Computed values

When the neutral N interstitial in tI32-BaGe3 (32-atom cell, from the pure elements) is calculated with PBEsol, the formation energy is 0.78 eV.

When Ga3AlCu4Ag4Ti4 (space group P-43m) is calculated with TM, the density of states within about 0.4 eV of the Fermi energy is 0.546 states/eV per atom.

We ran r2SCAN on the (110) surface of Au3Cu2Ge (space group P4/mmm) (4.4 Å film) and found that its average nearest-neighbour interatomic distance is 2.584 Å, its slab thickness between the outermost nuclei is 2.998 Å and its shortest interatomic distance is 2.561 Å.

We ran MACE-MPA-0+D3(BJ) (machine-learned potential) on In4AlGaTe2Se4 (space group Cm) and found that its ΔH_f is -0.44 eV atom⁻¹.

When AlZn3Ca2 (space group P63/mmc) is calculated with r2SCAN, the volume per atom is 19.9 Å³ per atom.

When a (110) film of ZrCu2In (about 9 Å thick, with Au for the outermost Cu) is calculated with HISS (remark: doubtful: this k-mesh is coarse for a metal), the work function Φ is 4.99 eV.

We ran optB86b-vdW on the (100) surface of Ti2RhSi2 (space group P4/mbm) (6.1 Å film) (remark: doubtful: it includes the strain energy of another functional's geometry) and found that its surface energy σ is 2.50 J/m^2.

We ran HSE06 on MnNaRb2F6 (space group I4/mmm) and found that its largest local spin magnetic moment μ_spin is 3.472 μ_B.